Calculated properties

* (110)-oriented Ti5AuIn4 surface (P4/mmm), 8.3 Å thin film: LDA density of states within about 0.2 eV of the Fermi level 1.296 states/eV per atom
* PtTe2 (P6_3mc): rVV10 density of states within about 0.2 eV of the Fermi level 0.374 states/eV per atom
* (100)-oriented Zr2AuGe2 surface (P4/mbm), 6.8 Å thin film: LDA density of states within about 0.2 eV of the Fermi level 0.753 states/eV per atom
* BaZn2 (Imma): HISS density of states within about 0.2 eV of the Fermi level 0.480 states/eV per atom
* (010)-oriented YIrSi surface (Pnma), 8.4 Å thin film: TASK density of states within about 0.2 eV of the Fermi level 0.471 states/eV per atom
* (100)-oriented NaFeP surface (P4/nmm), 11.3 Å thin film: PBEsol density of states within about 0.2 eV of the Fermi level 0.567 states/eV per atom, spin polarisation near the Fermi level -22.11 %, largest spin moment on one atom 1.639 μB
* (10-10)-oriented Ir2B3 surface (P6_3/mmc), 8.0 Å thin film: r2SCAN+D3(BJ)-ATM density of states within about 0.2 eV of the Fermi level 0.219 states/eV per atom
* AgCu2Al4 (R-3m), (10-11) surface, 12.0 Å film: HSE06 density of states within about 0.2 eV of the Fermi level 0.313 states/eV per atom
* (010)-oriented Mg2PdAu6 surface (C2/m), 7.9 Å thin film: r2SCAN (remark: doubtful) density of states within about 0.2 eV of the Fermi level 0.320 states/eV per atom
* Ba2InPbP (P21/m): PBEsol density of states within about 0.2 eV of the Fermi level 0.152 states/eV per atom, shear modulus (Hill average) 12.57 GPa, Young's modulus (Hill average) 31.27 GPa, Poisson's ratio (Hill average) 0.244, longitudinal speed of sound in a polycrystal 2.526 km/s, transverse speed of sound in a polycrystal 1.470 km/s
* Hf4GaGeC2 (P-6m2), (11-20) surface, 6.5 Å film: HSE06 density of states within about 0.2 eV of the Fermi level 0.474 states/eV per atom
* La3Ga2Ge4, (001)-oriented film, ≈8-Å-thick layer with the outermost Ga substituted by Sn, indices in the ordered crystal's lattice basis: HSE06 density of states within about 0.2 eV of the Fermi level 0.297 states/eV per atom
* Sc4Ir3Ag (R-3m), (11-20) surface, 6.8 Å film: r2SCAN density of states within about 0.2 eV of the Fermi level 0.638 states/eV per atom
* (100)-oriented VRh2Pt surface (Ama2), 8.6 Å thin film: HSE06 density of states within about 0.2 eV of the Fermi level 0.614 states/eV per atom
* (101)-oriented Nb2Si surface (I4/mcm), 9.8 Å thin film: r2SCAN density of states within about 0.2 eV of the Fermi level 0.788 states/eV per atom
* (10-10)-oriented Sc3Ru2IrAl3 surface (P-62m), 17.6 Å thin film: rev-vdW-DF2 density of states within about 0.2 eV of the Fermi level 0.582 states/eV per atom
* (100)-oriented ordered Ni2Ge0.5Si0.5 surface (Pmn2_1), 5.6 Å thin film: EV93 density of states within about 0.2 eV of the Fermi level 0.661 states/eV per atom
* (100)-oriented Ba2TaAs3 surface (Cmcm), 12.8 Å thin film: HSE06 (remark: doubtful) density of states within about 0.2 eV of the Fermi level 0.248 states/eV per atom
* (100)-oriented Y4Al2O surface (I4/mmm), 6.8 Å thin film: r2SCAN density of states within about 0.2 eV of the Fermi level 0.924 states/eV per atom
* MgRu2Ge2 (I4/mmm), (100) surface, 8.4 Å film: r2SCAN density of states within about 0.2 eV of the Fermi level 0.467 states/eV per atom
* Cu8Sn (I4/mmm): WC (remark: doubtful) density of states within about 0.2 eV of the Fermi level 0.263 states/eV per atom
* Ti2Ru (Cmcm), (010) surface, 19.8 Å film: BEEF-vdW density of states within about 0.2 eV of the Fermi level 1.021 states/eV per atom
* Zr2FeIn (P4/mmm), (110) surface, 8.9 Å film: r2SCAN density of states within about 0.2 eV of the Fermi level 0.586 states/eV per atom, spin polarisation near the Fermi level -0.37 %, largest spin moment on one atom 2.220 μB
* Ta2MoS5Se (Cm): rVV10 density of states within about 0.2 eV of the Fermi level 0.654 states/eV per atom, shear modulus (Hill average) 30.72 GPa, Young's modulus (Hill average) 77.37 GPa, Poisson's ratio (Hill average) 0.260